According to G0W0@r²SCAN, SmI₃·9H₂O [Pmmn] (remark: 4f levels left out) has a theoretical minimum direct G0W0 band gap without excitonic effects of 7.03 eV.
At the G0W0@r²SCAN level, Y₃InO₆ [R3̄] shows a theoretical minimum direct G0W0 band gap without excitonic effects of 5.93 eV.
According to G0W0@r²SCAN, cubic trimagnesium dinitride has a theoretical minimum direct G0W0 band gap without excitonic effects of 3.32 eV.